| Compound | Space group | Case | Functional | Remark | Result |
|---|---|---|---|---|---|
| hexagonal GaN | #186 | interstitial N atom at a perfect basal ⟨a⟩ screw dislocation, Burgers vector 1/3⟨11-20⟩, line along ⟨11-20⟩, core structure: shuffle set, in the middle of a six-membered ring, one defect per 12.7 Å of line | HSE06 on r2SCAN geometries | not checked against measurements | charge transition level ε(+2/+1) in the bulk, relative to the VBM 0.32 eV; charge transition level ε(+1/0) in the bulk, relative to the VBM 2.00 eV; charge transition level ε(0/-1) in the bulk, relative to the VBM 2.60 eV |
| cubic Si | #227 | Re_Si at the extrinsic Frank partial, Burgers vector 1/3⟨111⟩, line along ⟨110⟩, fault plane (111), core structure: 5/7 ring, with every atom fourfold, one defect per 15.4 Å of line | DFT-r2SCAN | not checked against measurements | (0/-1) transition level above the bulk valence band maximum for the defect at the dislocation core 0.33 eV; charge transition level ε(0/-1) in the bulk, relative to the VBM 0.21 eV |
| cubic SiC | #216 | substitutional Ga on the Si site at the Si core of a Lomer dislocation, Burgers vector 1/2⟨110⟩, line along ⟨110⟩, glide plane (001), core structure: 5/7 ring, one defect per 12.3 Å of line | DFT-r2SCAN | not checked against measurements; the crystal between the cell's cores is strongly sheared | charge transition level ε(0/-1) in the bulk, relative to the VBM 0.17 eV |
| GaAs | F-43m | P on Ga's site at the Ga core of the 30° Shockley partial, Burgers vector 1/6⟨112⟩, line along ⟨110⟩, glide plane (111), core structure: glide set, with its core atoms paired along the line, one defect per 16.0 Å of line | DFT-r2SCAN | not checked against measurements | charge transition level ε(+2/+1) in the bulk, relative to the VBM 0.45 eV; charge transition level ε(+1/0) in the bulk, relative to the VBM 0.73 eV |
| hexagonal AlN | #186 | Co_Al at an a-type edge threading dislocation, Burgers vector 1/3⟨11-20⟩, line along [0001], glide plane (1-100), core structure: 4 ring, one defect per 10.0 Å of line | HSE06 on r2SCAN geometries | not checked against measurements | charge transition level ε(-1/-2) in the bulk, relative to the VBM 5.55 eV |
| cubic Ge | #227 | Te_Ge at the perfect screw dislocation, Burgers vector 1/2⟨110⟩, line along ⟨110⟩, core structure: glide set, reconstructed with a double period, one defect per 16.1 Å of line | DFT-r2SCAN | not checked against measurements | charge transition level ε(+2/+1) in the bulk, relative to the VBM 0.32 eV |